First-principles data

[PBE] tetragonal gold copper antimonide (AuCuSb) (space group P4/nmm, tetragonal) (remark: doubtful: it includes the strain energy of another functional's geometry): energy of formation = 0.07 eV per atom